Calculated properties

| formula | space group | system | theory | result |
|---|---|---|---|---|
| omega-phase Ti | - | - | GFN1-xTB (tight binding) | lowest ω_opt(Γ) (< 0 if imaginary) -35.08 1/cm |
| LuGaO₃ | C2/m | - | MACE-MPA-0 (machine-learned potential) | lowest ω_opt(Γ) (< 0 if imaginary) -78.94 1/cm |
| β-InSe | - | - | DFT-LDA | lowest ω_opt(Γ) (< 0 if imaginary) 17.92 1/cm |
| GeTiO₃ | P4mm | - | PET-MAD-S 1.6 (machine-learned potential) | lowest ω_opt(Γ) (< 0 if imaginary) -126.0 1/cm |
| In₄GaAlAs₆ | P3m1 | - | DFT-LDA | lowest ω_opt(Γ) (< 0 if imaginary) 30.86 1/cm |
| Ag4V2O7 | P-3m1 | - | PET-MAD-S 1.6 (machine-learned potential) | lowest ω_opt(Γ) (< 0 if imaginary) -181.7 1/cm |
| MgZnSeTe | R3m | - | DFT (PBEsol) | lowest ω_opt(Γ) (< 0 if imaginary) 46.98 1/cm; average high-frequency dielectric constant 6.630; mean long-wavelength refractive index 2.575 |
| chalcopyrite MgSiN₂ | - | -3.6% biaxial strain in the (001) plane | CHGNet 0.3.0 (machine-learned potential) | lowest ω_opt(Γ) (< 0 if imaginary) 259.0 1/cm |
| hexagonal CdTe | - | - | DFT (PBEsol) | lowest ω_opt(Γ) (< 0 if imaginary) 26.69 1/cm |
| GaBP2 | P-4m2 | - | PET-MAD-S 1.6 (machine-learned potential) | lowest ω_opt(Γ) (< 0 if imaginary) 186.1 1/cm |
| BaScSiH | P3m1 | on the lattice of BaAlSiH | DFT (PBEsol) | lowest ω_opt(Γ) (< 0 if imaginary) 135.4 1/cm |
| In₄PN₃ | P4̄3m | - | PET-OMat-S (machine-learned potential) | lowest ω_opt(Γ) (< 0 if imaginary) 91.09 1/cm |
| TiMoN₂ | P6̄m2 | at 6 GPa | PET-OMat-S (machine-learned potential) | lowest ω_opt(Γ) (< 0 if imaginary) 246.3 1/cm |
| Au₄In₇Sb | Amm2 | - | PET-OMAD-S (machine-learned potential) | lowest ω_opt(Γ) (< 0 if imaginary) 24.82 1/cm |
| SiC | Amm2 | +1% biaxial strain in the (001) plane | non-SCC DFTB (tight binding) | lowest ω_opt(Γ) (< 0 if imaginary) 249.5 1/cm |
| Si₂CGe | P3m1 | -2.4% uniaxial strain along [0001] | DFT (PBEsol) | lowest ω_opt(Γ) (< 0 if imaginary) 88.97 1/cm |